Computed values

When Ca substituting for Ba in Ba3Pt4Sn4 (I-42m) (1 in 9) is calculated with DFT (r2SCAN), the substitution energy is 0.15 eV.
When Cr_Ni in cubic Ni1 O6 Os1 Tl2 (Fm-3m) (1 of 4 replaced) is calculated with DFT (PBEsol) (remark: not the ground state; doubtful), the substitution energy is -3.13 eV.
When Y_La in rhombohedral Co1 La2 Ru3 (R-3m) (1 of 8 replaced) is calculated with PET-OMat-S (machine-learned potential), the substitution energy is -0.45 eV.
When Zr_Ti in tetragonal Mo2 Ru1 Ti2 (I4/mmm) (1 of 10 replaced) is calculated with DFT (PBEsol), the substitution energy is 0.47 eV.
We ran DFT (r2SCAN) on Sc_Zn in stannite Cu2ZnSiTe4 (I-42m) (1 of 5 replaced) (remark: doubtful) and found that its substitution energy is -0.77 eV.
When Al_Au in tetragonal Au2 Ti1 (I4/mmm) (1 of 18 replaced) is calculated with DFT (PBEsol), the substitution energy is 0.75 eV.
When Ge_Al in tetragonal Al1 Ni4 P1 Pd1 (P4/mmm) (1 of 4 replaced) is calculated with r2SCAN+SOC, the substitution energy is 1.31 eV.
We ran hybrid DFT (HSE06) on Nb substituting for Sc in wolframite-type ScTaO4 (P2/c) (1 in 4) and found that its substitution energy is 4.37 eV.